First-principles data

According to DFT-r2SCAN, BaGeB2S6 [P1] (remark: signs depend on the cell's orientation) has an e31 of 0.00 C/m2, an e32 of -0.02 C/m2, an e33 of -0.48 C/m2, an e34 of -0.01 C/m2, an e35 of -0.19 C/m2 and an e36 of -0.12 C/m2.

At the r2SCAN+rVV10 and r2SCAN level, Sr3GeSe4 [Pmn21] (remark: signs depend on the cell's orientation) shows an e15 of -2.27 C/m2, an e24 of 0.10 C/m2, an e31 of -0.16 C/m2, an e32 of -0.04 C/m2 and an e33 of -0.03 C/m2.

At the DFT-r2SCAN level, Sr2Al2SiO7 [P21] (remark: signs depend on the cell's orientation) shows an e14 of -0.04 C/m2, an e16 of 0.00 C/m2, an e21 of 0.04 C/m2, an e22 of 0.05 C/m2, an e23 of 0.03 C/m2 and an e25 of 0.20 C/m2.

According to DFT-r2SCAN, YAsO3 [R3m] (remark: signs depend on the cell's orientation) has an e15 of -0.32 C/m2, an e22 of 0.36 C/m2, an e31 of -0.22 C/m2 and an e33 of 0.13 C/m2.